With DFT-r2SCAN, we obtain for the 99Ru Mössbauer spectrum of TiRuIr2 (space group #123) an isomer shift against Ru metal (Ru) of -0.08 mm/s, a quadrupole coupling (Ru) of 0.08 mm/s, a field gradient Vzz (Ru) of 1.09 ×10²¹ V/m² and a field gradient's asymmetry (Ru) of 0.00.
With DFT-r2SCAN, we obtain for the 99Ru Mössbauer spectrum of Zr3Ru2Ag (space group #123) an isomer shift against Ru metal (Ru) of 0.01 mm/s, a quadrupole coupling (Ru) of -0.06 mm/s, a field gradient Vzz (Ru) of -0.74 ×10²¹ V/m² and a field gradient's asymmetry (Ru) of 0.00.
With DFT-r2SCAN, we obtain for the 99Ru Mössbauer spectrum of Sr2NiRuO6 (space group #128) an isomer shift against Ru metal (Ru) of 0.25 mm/s, a quadrupole coupling (Ru) of -0.13 mm/s, a field gradient Vzz (Ru) of -1.73 ×10²¹ V/m² and a field gradient's asymmetry (Ru) of 0.00.
Calculations on the 99Ru Mössbauer spectrum of Ba3YRu2O9 (space group #164) with DFT-r2SCAN yield an isomer shift against Ru metal (Ru) of -0.14 mm/s, a quadrupole coupling (Ru) of -0.08 mm/s, a field gradient Vzz (Ru) of -1.09 ×10²¹ V/m² and a field gradient's asymmetry (Ru) of 0.00.
With DFT-r2SCAN, we obtain for the 99Ru Mössbauer spectrum of Hf3Fe2Ru (space group #123) an isomer shift against Ru metal (Ru) of -0.04 mm/s, a quadrupole coupling (Ru) of 0.01 mm/s, a field gradient Vzz (Ru) of 0.10 ×10²¹ V/m² and a field gradient's asymmetry (Ru) of 0.00.
Calculations on the 99Ru Mössbauer spectrum of Tl2BaRuF8 (space group #10) with DFT-r2SCAN yield an isomer shift against Ru metal (Ru) of -0.34 mm/s, a quadrupole coupling (Ru) of 1.19 mm/s, a field gradient Vzz (Ru) of 15.4 ×10²¹ V/m² and a field gradient's asymmetry (Ru) of 0.25.
Calculations on the 99Ru Mössbauer spectrum of SrRuO4 (space group #141) with DFT-r2SCAN yield an isomer shift against Ru metal (Ru) of 0.46 mm/s, a quadrupole coupling (Ru) of -0.43 mm/s, a field gradient Vzz (Ru) of -5.54 ×10²¹ V/m² and a field gradient's asymmetry (Ru) of 0.00.
With DFT-r2SCAN, we obtain for the 99Ru Mössbauer spectrum of Sc2RuAl (space group P4/mmm) an isomer shift against Ru metal (Ru) of -0.08 mm/s, a quadrupole coupling (Ru) of -0.09 mm/s, a field gradient Vzz (Ru) of -1.13 ×10²¹ V/m² and a field gradient's asymmetry (Ru) of 0.00.
With DFT-r2SCAN, we obtain for the 99Ru Mössbauer spectrum of RuRh5 (space group #65) an isomer shift against Ru metal (Ru) of -0.07 mm/s, a quadrupole coupling (Ru) of 0.03 mm/s, a field gradient Vzz (Ru) of 0.41 ×10²¹ V/m² and a field gradient's asymmetry (Ru) of 0.80.
With DFT-r2SCAN, we obtain for the 99Ru Mössbauer spectrum of Nb2Fe3Ru (space group #194) an isomer shift against Ru metal (Ru) of 0.23 mm/s, a quadrupole coupling (Ru) of 0.03 mm/s, a field gradient Vzz (Ru) of 0.40 ×10²¹ V/m² and a field gradient's asymmetry (Ru) of 0.00.
Calculations on the 99Ru Mössbauer spectrum of Sc8Ru2Ag (space group #44) with DFT-r2SCAN yield an isomer shift against Ru metal (Ru) of 0.17 mm/s, a quadrupole coupling (Ru) of 0.92 mm/s, a field gradient Vzz (Ru) of 11.8 ×10²¹ V/m² and a field gradient's asymmetry (Ru) of 0.48.
Calculations on the 99Ru Mössbauer spectrum of CaRuSb (space group #129) with DFT-r2SCAN yield an isomer shift against Ru metal (Ru) of -0.62 mm/s, a quadrupole coupling (Ru) of 0.06 mm/s, a field gradient Vzz (Ru) of 0.75 ×10²¹ V/m² and a field gradient's asymmetry (Ru) of 0.00.
Calculations on the 99Ru Mössbauer spectrum of CrCoRuAl (space group #216) with DFT-r2SCAN yield an isomer shift against Ru metal (Ru) of -0.07 mm/s, a quadrupole coupling (Ru) of -0.06 mm/s, a field gradient Vzz (Ru) of -0.81 ×10²¹ V/m² and a field gradient's asymmetry (Ru) of 0.00.
With DFT-r2SCAN, we obtain for the 99Ru Mössbauer spectrum of Y3Ru2Ge4 (space group #12) an isomer shift against Ru metal (Ru) of -0.40 mm/s, a quadrupole coupling (Ru) of 0.36 mm/s, a field gradient Vzz (Ru) of 4.62 ×10²¹ V/m² and a field gradient's asymmetry (Ru) of 0.28.
Calculations on the 99Ru Mössbauer spectrum of CuRuF7 (space group #74) with DFT-r2SCAN yield an isomer shift against Ru metal (Ru) of 0.03 mm/s, a quadrupole coupling (Ru) of -0.79 mm/s, a field gradient Vzz (Ru) of -10.2 ×10²¹ V/m² and a field gradient's asymmetry (Ru) of 0.11.
Calculations on the 99Ru Mössbauer spectrum of Sc3RuAl2 (space group #123) with DFT-r2SCAN yield an isomer shift against Ru metal (Ru) of -0.08 mm/s, a quadrupole coupling (Ru) of 0.14 mm/s, a field gradient Vzz (Ru) of 1.80 ×10²¹ V/m² and a field gradient's asymmetry (Ru) of 0.00.
Calculations on the 99Ru Mössbauer spectrum of HfRuRhZn (space group Pmmm) with DFT-r2SCAN yield an isomer shift against Ru metal (Ru) of -0.36 mm/s, a quadrupole coupling (Ru) of -0.57 mm/s, a field gradient Vzz (Ru) of -7.39 ×10²¹ V/m² and a field gradient's asymmetry (Ru) of 0.12.
Calculations on the 99Ru Mössbauer spectrum of Mg2Ru2Sn (space group P4/mbm) with DFT-r2SCAN yield an isomer shift against Ru metal (Ru) of -0.35 mm/s, a quadrupole coupling (Ru) of 0.59 mm/s, a field gradient Vzz (Ru) of 7.59 ×10²¹ V/m² and a field gradient's asymmetry (Ru) of 0.17.
Calculations on the 99Ru Mössbauer spectrum of RuCu3Zn4 (space group #123) with DFT-r2SCAN yield an isomer shift against Ru metal (Ru) of -0.58 mm/s, a quadrupole coupling (Ru) of 0.18 mm/s, a field gradient Vzz (Ru) of 2.30 ×10²¹ V/m² and a field gradient's asymmetry (Ru) of 0.00.
Calculations on the 99Ru Mössbauer spectrum of La3Ru2Al3 (space group C2/m) with DFT-r2SCAN yield an isomer shift against Ru metal (Ru) of -0.18 mm/s, a quadrupole coupling (Ru) of 1.49 mm/s, a field gradient Vzz (Ru) of 19.2 ×10²¹ V/m² and a field gradient's asymmetry (Ru) of 0.70.
With r2SCAN+rVV10, we obtain for the 99Ru Mössbauer spectrum of CoRuS2 (space group #115) an isomer shift against Ru metal (Ru) of -0.33 mm/s, a quadrupole coupling (Ru) of 0.06 mm/s, a field gradient Vzz (Ru) of 0.78 ×10²¹ V/m² and a field gradient's asymmetry (Ru) of 0.00.
With DFT-r2SCAN, we obtain for the 99Ru Mössbauer spectrum of SrScRuO6 (space group #149) an isomer shift against Ru metal (Ru) of 0.55 mm/s, a quadrupole coupling (Ru) of -0.03 mm/s, a field gradient Vzz (Ru) of -0.44 ×10²¹ V/m² and a field gradient's asymmetry (Ru) of 0.00.
With DFT-r2SCAN, we obtain for the 99Ru Mössbauer spectrum of MgCrRu2 (space group P4/mmm) an isomer shift against Ru metal (Ru) of -0.11 mm/s, a quadrupole coupling (Ru) of 0.07 mm/s, a field gradient Vzz (Ru) of 0.89 ×10²¹ V/m² and a field gradient's asymmetry (Ru) of 0.00.
With DFT-r2SCAN, we obtain for the 99Ru Mössbauer spectrum of CsRu(SO4)2 (space group #12) an isomer shift against Ru metal (Ru) of -0.73 mm/s, a quadrupole coupling (Ru) of -1.29 mm/s, a field gradient Vzz (Ru) of -16.7 ×10²¹ V/m² and a field gradient's asymmetry (Ru) of 0.62.